Computed values

r2SCAN+SOC predicts that InCdCsP2 (space group No. 12) has a hole mass (harmonic mean over directions) of 0.784 m_e.
GGA-PBEsol gives Cu3LiCl4 (space group No. 121) a hole mass (harmonic mean over directions) of 1.281 m_e and a median energy of the optical transitions of 7.617 eV.
r²SCAN predicts that Al4GaN3As2 (space group P1) (remark: doubtful) has a hole mass (harmonic mean over directions) of 1.494 m_e.
TASK predicts that Li3PS4 (space group I-42m) has a hole mass (harmonic mean over directions) of 1.510 m_e.
GGA-PBEsol gives Zn4MgSeTe4 (space group No. 8) a hole mass (harmonic mean over directions) of 0.221 m_e.
r²SCAN gives Mg2CdS2Se (space group No. 8) a hole mass (harmonic mean over directions) of 0.486 m_e, a shear modulus (Hill average) of 18.45 GPa, a Young's modulus (Hill average) of 49.93 GPa, a Poisson's ratio (Hill average) of 0.353, a longitudinal speed of sound in a polycrystal of 4.874 km/s and a transverse speed of sound in a polycrystal of 2.324 km/s.
rVV10 predicts that AlPSiS (space group P3m1) has a hole mass (harmonic mean over directions) of 0.466 m_e, a shear modulus (Hill average) of 21.82 GPa, a Young's modulus (Hill average) of 54.91 GPa, an elastic constant C11 of 135.6 GPa and an elastic constant C12 of 30.47 GPa.
GGA-PBEsol predicts that YHOSe (space group No. 11) (remark: doubtful) has a hole mass (harmonic mean over directions) of 0.795 m_e.
GFN1-xTB (tight binding) predicts that SiGeC3 (space group No. 8) has a hole mass (harmonic mean over directions) of 0.534 m_e and an energy of mixing from Si2C3 and Ge2C3 in the Cm structure of -46.64 meV/atom.
LAK predicts that Na2Sb2Se3S (space group No. 6) (remark: doubtful) has a hole mass (harmonic mean over directions) of 0.970 m_e.
GGA-PBEsol predicts that GaInCdGeN4 (space group No. 82) has a hole mass (harmonic mean over directions) of 0.205 m_e, a shear modulus (Hill average) of 73.61 GPa, a Young's modulus (Hill average) of 191.4 GPa, a highest zone-centre vibration of the computed cell of 703.9 cm⁻¹, an energy of mixing from CdIn2GeN4 and CdGa2GeN4 in the I-42m structure of -5.935 meV/atom and a Poisson's ratio (Hill average) of 0.300.
GGA-PBEsol gives MgSrBaS2I2 (space group No. 107) a hole mass (harmonic mean over directions) of 0.799 m_e, a shear modulus (Hill average) of 19.23 GPa, a Young's modulus (Hill average) of 49.12 GPa, a highest zone-centre vibration of the computed cell of 383.1 cm⁻¹, an energy of mixing from Ba2MgS2I2 and Sr2MgS2I2 in the I4/mmm structure of 0.953 meV/atom and a Poisson's ratio (Hill average) of 0.278.
r²SCAN gives IrRbPoO6 (space group No. 149) (remark: doubtful) a hole mass (harmonic mean over directions) of 0.867 m_e.
GGA-PBEsol gives GdCuO2 (space group R-3m) a hole mass (harmonic mean over directions) of 1.240 m_e, a shear modulus (Hill average) of 31.59 GPa, a Young's modulus (Hill average) of 87.29 GPa, an elastic constant C11 of 179.0 GPa, an elastic constant C12 of 69.77 GPa and an elastic constant C13 of 93.38 GPa.
PBEsol+D3(BJ) predicts that SnGeS2Se2 (space group Cm) (remark: doubtful: differences from other cells or methods may come from unequal k-meshes, smearings or other settings) has a hole mass (harmonic mean over directions) of 0.556 m_e.
r²SCAN predicts that GaMnMg2N4 (space group No. 31) has a hole mass (harmonic mean over directions) of 1.345 m_e and a largest spin moment on one atom of 1.708 μB.